When AgSbAs [P213] (at 1 GPa) is calculated with r2SCAN meta-GGA, the cell parameter a is 6.498 Å, the volumetric mass density is 7.373 g cm⁻³, the avg. NN distance r_NN is 2.637 Å and the Ag-site bond length averaged over the 6 nearest neighbours is 2.713 Å. When cubic MgLa3O [Pm-3m] (+2% uniaxial deformation along [001]) is calculated with OFR2, the calculated band gap E_g is 0.00 eV. When monoclinic C14H24Ge2 [C2/m] is calculated with HISS, the calculated band gap E_g is 6.09 eV. When orthorhombic InGaPSb [P2221] (+1% (001) biaxial strain) is calculated with SG4, the mean atomic volume is 26.9 Å^3/atom. When rhombohedral Mo3Ru4Zn [R-3m] is calculated with DFT (PBEsol), the calculated band gap E_g is 0.00 eV. We ran DFT (PBEsol) on hexagonal SrAu2 [P6/mmm] and found that its incompressibility is 60 GPa. We ran rVV10 on tetragonal Ca2NiCd3Ga4 [P-4m2] (remark: doubtful: it includes the strain energy of another functional's geometry) and found that its E_f is -0.21 eV atom⁻¹. When tetragonal Ta5Nb3 [P4/mmm] is calculated with SOGGA, the mean atomic volume is 17.5 Å^3/atom.